First-principles data

Crystal, Space group, System, Functional, Remark, Highest Γ-point phonon frequency [cm^-1], experiment
sodium hexafluoroindate, "Fm-3m, #225", at 10 gigapascals, MACE-MPA-0+D3(BJ) (machine-learned potential), without LO-TO splitting, 647, -
yttrium orthotantalate, "I-4m2, #119", same cell size and shape as ScTaO4, GGA-PBEsol, without LO-TO splitting, 775, "unstrained YTaO4 (M fergusonite (monoclinic)): highest zone-centre phonon 825 cm⁻¹ (Raman-active modes only, Raman spectroscopy)"
zinc indium selenide, "I-4, #82", -, GGA-PBE, without LO-TO splitting, 201, -
Al4Ta3C6, R-3m, -, PET-OMat-S (machine-learned potential), without LO-TO splitting, 800, -